{"formula": "La2PTe", "sg": "R3m, #160", "case": "neutral phosphorus vacancy, relative to the pure elements, supercell of 28 atoms", "xc": "r2SCAN meta-GGA", "defect formation energy [eV]": 4.46}
{"formula": "BaGeP2", "sg": "I-42d, #122", "case": "neutral germanium antisite on the phosphorus site, relative to the pure elements, supercell of 32 atoms", "xc": "DFT (PBEsol)", "defect formation energy [eV]": 1.11}
{"formula": "Al6AgCa", "sg": "P4/mmm, #123", "case": "neutral aluminum vacancy (4-fold site), relative to the pure elements, supercell of 32 atoms", "xc": "PET-OMAD-S (machine-learned potential)", "defect formation energy [eV]": 0.98}
{"formula": "SnAl3IrY3Ge", "sg": "P3, #143", "case": "neutral iridium antisite on the aluminum site, relative to the pure elements, supercell of 27 atoms", "xc": "DFT (PBEsol)", "defect formation energy [eV]": 0.45}
{"formula": "InLa3O3", "sg": "C2/m, #12", "case": "neutral oxygen vacancy (site 2 of 3), relative to the pure elements, supercell of 28 atoms", "xc": "optPBE-vdW", "remark": "doubtful: it includes the strain energy of another functional's geometry", "defect formation energy [eV]": 6.28}
{"formula": "InZr4GeN2", "sg": "P-6m2, #187", "case": "neutral nitrogen vacancy, relative to the pure elements, supercell of 32 atoms", "xc": "r²SCAN+SOC", "defect formation energy [eV]": 4.37}
{"formula": "MgHfO3 (magnesium hafnate)", "sg": "R-3, #148", "case": "neutral hafnium vacancy, relative to the pure elements, supercell of 40 atoms", "xc": "PET-OMat-S (machine-learned potential)", "defect formation energy [eV]": 15.17}
{"formula": "Ga2Zr5Sb", "sg": "Fmmm, #69", "case": "neutral gallium antisite on the zirconium site (11-fold site), relative to the pure elements, supercell of 32 atoms", "xc": "HSE06 hybrid DFT", "remark": "doubtful: it includes the strain energy of another functional's geometry", "defect formation energy [eV]": 1.02}
{"formula": "AlTi7", "sg": "Fm-3m, #225", "case": "neutral titanium vacancy (next to 12 Ti), supercell size: 32 atoms, chemical potential limit: Al-rich", "xc": "DFT-LDA", "defect formation energy [eV]": 1.64}
{"formula": "AlZn3Ag12", "sg": "P4/mmm, #123", "case": "neutral silver vacancy (site 5 of 5), relative to the pure elements, supercell of 32 atoms", "xc": "PET-OMAD-S (machine-learned potential)", "defect formation energy [eV]": 0.81}
{"formula": "BeZn3SeTe3", "sg": "Cm", "case": "neutral Se vacancy, 32-atom cell, from the pure elements", "xc": "SCAN+rVV10", "remark": "doubtful: it includes the strain energy of another functional's geometry", "defect formation energy [eV]": 3.80}
{"formula": "Pd2TiSc", "sg": "P4/mmm, #123", "case": "neutral titanium antisite on the scandium site, relative to the pure elements, supercell of 32 atoms", "xc": "r2SCAN meta-GGA", "defect formation energy [eV]": 0.98}
{"formula": "RbYTl2Cl6", "sg": "R3", "case": "neutral Cu interstitial, 30-atom cell, from the pure elements", "xc": "MS1", "remark": "doubtful: it includes the strain energy of another functional's geometry", "defect formation energy [eV]": 2.80}
{"formula": "Ni5Pd2Co3", "sg": "Cm, #8", "case": "neutral nickel vacancy (next to 4 Co and 8 Ni), relative to the pure elements, supercell of 30 atoms", "xc": "HSE06 hybrid DFT", "remark": "doubtful: it includes the strain energy of another functional's geometry", "defect formation energy [eV]": 0.59}
{"formula": "CdZnSe2", "sg": "I-42d", "case": "neutral Cd-on-Zn antisite, 32-atom cell, from the pure elements", "xc": "r2SCAN meta-GGA", "defect formation energy [eV]": 0.25}
{"formula": "Al2CuPd", "sg": "P4/mmm, #123", "case": "neutral copper vacancy, relative to the pure elements, supercell of 32 atoms", "xc": "r²SCAN+SOC", "defect formation energy [eV]": 0.49}